Calculated properties

transition state 3 of OH⁻/N(CH3)4⁺ attack on the Ge-Si bond of the SiGe model cluster Ge(SiH3)2(OH)-SiH3 in water, 3 further explicit waters, etchant at 1 mol/L, its parts already together, associative path; at this point: H transfer
functional: B3LYP-D4/C-PCM
Ge–Si(leaving group) distance: 4.126 Å
magnitude of the unstable-mode frequency: 1164 cm-1

wurtzite Zn0.67Mg0.33O doped with Na on 8.33% of cation sites and charge-compensated by vacancies on 4.17% of the O sites, no applied stress, one SQS realization with cell contents Zn28Mg16Na4O46, uniformly poled (one domain)
functional: r²SCAN+rVV10
remark: this method missed its lab check
piezoelectric charge constant d33: 19.2 pm/V
piezoelectric charge constant d31: -7.9 pm/V
piezoelectric charge constant d15: -13.7 pm/V
d33,f with in-plane substrate clamping, along c: 10.13 pm/V

the aqueous cleavage of the Si-C bond of Si(OH)2F-CH2SiH3 (a cluster model of SiC or SiCO) by H3PO4, 3 further explicit waters, etchant at 1 mol/L, associative path
functional: r²SCAN-D4/SMD//B3LYP-D4
remark: this method missed its lab check; the change with temperature is unreliable
log10 of the per-bond transition state theory rate in s⁻¹ at 80 °C in 1 M etchant: -10.0
log10 of the per-bond transition state theory rate in s⁻¹ at 160 °C in 1 M etchant: -7.9

amorphous gallium-zinc oxide (1:2 Ga:Zn), O atom (bonded to 1 Ga and 2 Zn; 3.92 Å from the defect) at interstitial H (charge -1; as a hydroxyl; nearest metals Zn at 2.2 Å, Zn at 2.4 Å, Zn at 2.5 Å, Zn at 2.6 Å and Zn at 2.7 Å)
functional: r²SCAN
remark: such values missed their lab check; a learned potential made the glass; metals trap two of the electrons, and in HSE06 such forms are almost never as stable as charge +1; includes a lasting rearrangement of the glass
¹⁷O C_Q: 3.65 MHz
η (EFG): 0.86

α-cristobalite SiO2(101) with 4.9 single silanols per nm², N atom (in ClH2NOV; bonded to 2 H and V; donating an H bond to O) of the adsorbed product of the step O-VOCl2* + NH3 → O-VOCl(NH2)* + HCl (earlier: VOCl3 binds at O-H and loses Cl as HCl), coverage 0.61 per nm²
functional: r²SCAN+rVV10
remark: the product may have lower forms
smallest bonded N–H distance: 1.01 Å
N-H bond length (max): 1.02 Å
N–V bond length: 1.80 Å
length of the hydrogen bond donated to oxygen, measured between H and the acceptor: 2.11 Å
z − z(top heavy atom of the adsorbate-free surface): 1.3 Å

amorphous gallium-zinc oxide (1:1 Ga:Zn), O atom (bonded to 1 Ga and 2 Zn at 1.82 to 1.91 Å) (the lower in coupling of 2 such), defect-free quenched configuration #7
functional: HSE06 on r²SCAN geometries
remark: such values missed their lab check; a learned potential made the glass; the sign means little, as η is near 1
¹⁷O C_Q: -5.28 MHz

MoS2, recoiling Mo atom, 2H polytype, bonded to 6 S, 150-atom cell at 0 K, at r2SCAN+rVV10's lattice, kicked along [-1 0.52 0.48 0.11], 36° from pointing at a bonded neighbour, on a line that passes 0.9 Å from the Mo atom 3.0 Å ahead
functional: r²SCAN molecular dynamics
max. PKA displacement (E_PKA = 32.6 eV): 3.73 Å
max. PKA displacement (E_PKA = 35.7 eV): 3.75 Å

β-Si3N4(0001) (NH2: 6.0/nm², NH: 6.0/nm²), reaction N-AlMe(OiPr)* + N2H4 → N-Al(OiPr)(NHNH2)* + CH4 (co-reactant's ligand exchange; following N-H* + AlMe2(OiPr) → N-AlMe(OiPr)* + CH4; the grafted Al is bonded to one N and two NH2 of the surface), cell area 1.50 nm²
functional: transition-state theory on RPBE//r²SCAN+rVV10
remark: r2SCAN+rVV10 missed its lab check on barriers; a lower path may exist
log10 of the reaction rate per free site (s⁻¹) from the gas phase at 1 Torr and 100 °C: -7.4
log10 of the reaction rate per free site (s⁻¹) from the gas phase at 1 Torr and 200 °C: -5.2
log10 of the reaction rate per free site (s⁻¹) from the gas phase at 1 Torr and 300 °C: -3.7
log10 of the reaction rate per free site (s⁻¹) from the gas phase at 1 Torr and 400 °C: -2.6

amorphous oxide with a metal composition of In:Ga:Zn = 4:1:1, In atom (bonded to 5 O at 2.05 to 2.24 Å), defect-free quenched configuration #7
functional: HSE06 on r²SCAN geometries
remark: such values missed their lab check, which had only other elements; a learned potential made the glass
¹¹⁵In quadrupolar coupling constant C_Q: 119 MHz

a single Co adatom on Al(111) with Mn in a quarter of its top layer
functional: transition-state theory on PBEsol
remark: not checked against measurements; the adatom is metastable, as it's lower once it enters or rearranges the surface; a lower route may have been missed; the adatom is partly embedded, or the surface buckles under it; functionals disagree on its spin; the added element's arrangement is assumed; the prefactor is assumed, and may be tenfold off
adatom hop rate per path along the easy diffusion direction at 25 °C: 1e-18 s⁻¹
adatom hop rate per path along the easy diffusion direction at 100 °C: 2e-12 s⁻¹
adatom hop rate per path along the easy diffusion direction at 250 °C: 3.1e-05 s⁻¹
adatom hop rate per path along the easy diffusion direction at 400 °C: 0.33 s⁻¹

gas-phase oxidative addition Ir(EtCp)(CO) + CH3CH2I → Ir(C2H5)(EtCp)I(CO)
functional: ωB97X-D3(BJ)
298 K reaction entropy at 1 bar: -206.6 J/(mol K)
ZPE contribution to the enthalpy of reaction: 7.6 kJ mol⁻¹

bare Nb(110), ordered monolayer of the amine C4H11N (R-NH2 → RNH2*, R = butyl)
functional: BEEF-vdW on rev-vdW-DF2 geometries
remark: this kind of calculation missed its lab check
packing density with the lowest energy per molecule among 3.72, 4.34 and 5.21: 4.34 molecules/nm²

oxygen interstitial close to the amorphous Al2O3/amorphous SiO2 interface, 3.4 Å into the amorphous Al2O3 from interface 1, bonded to 1 O + 1 Si at charge +1, bonded to 2 Si at charge -2, Fermi level at the VBM of amorphous Al2O3, against O2 molecules
functional: HISS
remark: one site in one model; includes a wider rearrangement of the stack; the defect moves or rebonds away from this site; not converged with the cell's size; an unsure charge correction; not checked against measurements
E_form(q = -2): 5.31 eV

HCO adsorbed on Ru(0001) precovered with 2.9 tmm per nm², 1.02 nm² cell, tmm: trimethylenemethane
functional: rev-vdW-DF2
remark: an adsorbed state may be short-lived
nearest-neighbour C_ads–Ru_surf distance: 2.05 Å
nearest-neighbour O_ads–Ru_surf distance: 2.08 Å
intramolecular C–H bond length of the adsorbed species: 1.11 Å
intramolecular C–O bond length of the adsorbed species: 1.32 Å

silver (111) surface, bare before adsorption, with 1.2 × 10¹⁴ N atoms/cm² adsorbed, reaction N(g) → N(surface), 0.86 nm² supercell
functional: RPBE//r²SCAN+rVV10
remark: r2SCAN+rVV10 missed its lab check
mean energy of reaction for building up this coverage from zero: -1.73 eV

c-boron nitride, nitrogen-site oxygen adjacent to the boron vacancy (O_N–V_B), charge 0, spin 1, about C3v symmetry, nucleus: N with 3 B at 1.51 to 1.52 Å, with the most spin, mean of 3 alike
functional: HSE06
¹⁴N HFC principal value A_ii (lowest in magnitude): 11.3 MHz
nitrogen-14 hyperfine interaction tensor eigenvalue with the middle absolute value: 11.7 MHz
¹⁴N HFC tensor principal value of greatest magnitude: 54.8 MHz
core-polarization correction to the ¹⁴N Fermi-contact hyperfine coupling: -14.3 MHz

4H-silicon carbide (P63mc), silicon-site magnesium adjacent to silicon-site titanium (Mg_Si–Ti_Si), kk configuration on Si sites, total magnetic moment 1 μ_B for q = -1 and 0 μ_B for q = -2
functional: r²SCAN
remark: such values missed their lab check
Franck–Condon shift d_FC in charge state -1, from the geometry of charge state -2: 0.23 eV
S (q = -1, from the q = -2 geometry): 3.3
energy of the effective phonon mode at charge -1, 1D configuration coordinate for the -1/-2 transition: 57 meV
Franck–Condon shift d_FC in charge state -2, from the geometry of charge state -1: 0.32 eV
S (q = -2, from the q = -1 geometry): 4.2
energy of the effective phonon mode at charge -2, 1D configuration coordinate for the -1/-2 transition: 67 meV

gaseous Si(NEt2)(OMe)2, name: (diethylamido)dimethoxosilicon
functional: G0W0@ωB97X-D3(BJ)//ωB97X-D3(BJ)
remark: not checked against measurements
binding energy of occupied level 25, counted from the highest, with levels of like energy grouped: 23.0 eV
binding energy of occupied level 26, counted from the highest, with levels of like energy grouped: 24.3 eV
binding energy of occupied level 27, counted from the highest, with levels of like energy grouped: 27.7 eV
binding energy of occupied level 28, counted from the highest, with levels of like energy grouped: 30.8 eV
binding energy of occupied level 29, counted from the highest, with levels of like energy grouped: 31.3 eV

Re (P63/mmc), free-standing 0.97 nm diameter [2-1-10] nanowire, 14 atoms per repeat
functional: PBEsol on rescaled r²SCAN geometries
remark: not checked against measurements
per-atom excess energy E_exc vs. bulk (0 K): 1.362 eV/atom
(E − E_bulk)/A at 0 K (A the nominal surface area): 3.64 J/m^2

(Ca, Ta) co-doped monoclinic ZrO2 (P21/c) with 6.25% Ca and 12.5% Ta on the cation sites, fully relaxed, single Zr26Ta4Ca2O64 SQS
functional: r²SCAN+rVV10
average Born effective charge of Ta: 6.20 e
average Born effective charge of Zr: 5.32 e
average Born effective charge of Ca: 2.56 e
average Born effective charge of O: -2.63 e

Cl–H bond cleavage in HCl* on Si-terminated CoSi2(111) precovered to 5.4 N per nm², supercell area of 1.12 nm²
functional: harmonic transition-state theory on r²SCAN+rVV10//rev-vdW-DF2
remark: the same calculation in rev-vdW-DF2 missed its lab check on clean surfaces' barriers; the surface itself rearranges; the layer rearranges into a lower form than its reference; an adsorbed state may be short-lived; only a state on top of the layer, and a chemisorbed one may have been missed; counts from the reactant's rearranged layer; may include a further rebuilding of the surface; the layer is metastable
log10 of the forward rate coefficient in s⁻¹ at 200 °C: 11.2
log10 of the forward rate coefficient in s⁻¹ at 300 °C: 11.3
log10 of the forward rate coefficient in s⁻¹ at 400 °C: 11.4

ScAl (Pm-3m), Au migration by the vacancy mechanism, on Sc's site, paired with a vacancy of Sc
functional: PBEsol on r²SCAN geometries
remark: not checked against measurements; the whole cell distorts, so it may depend on the cell's size; an upper bound; activation energies built on it missed their lab check
E_m (3D): 1.28 eV
highest saddle-point energy for solute jumps, relative to the most stable solute–vacancy pair: 0.84 eV

interstitial C in the subsurface region of the Si-terminated MnP-type RhSi(011) surface, lattice setting b < a < c, 1.3 × 10¹⁴ C atoms/cm², most stable site at depth ≤ 2.15 Å
functional: RPBE on rescaled rev-vdW-DF2 geometries
remark: the same calculation in rev-vdW-DF2 missed its lab check on pure metals
energy change on absorbing C from CH4(g) and releasing 2 H2(g) (negative if energetically favourable): 4.21 eV
relative energy vs. surface C: 1.08 eV

cubic yttrium oxide (Ia-3), yttrium-site tin (Sn_Y), charge -2, spin 1/2, on the Y site with 6 O at a mean 2.28 Å, about C3 symmetry, nucleus: O with 3 Y at 2.18 to 2.29 Å and 1 Sn at 2.39 Å, 2.39 Å from the atom with the most spin, mean of 3 alike
functional: HSE06
remark: this charge is never the stable one
principal component of A(¹⁷O) with the smallest absolute value: 3.22 MHz
¹⁷O A-tensor eigenvalue of intermediate magnitude: 4.04 MHz
¹⁷O A-tensor eigenvalue of largest magnitude: -6.93 MHz
core-polarisation term of the isotropic ¹⁷O HFCC: 2.22 MHz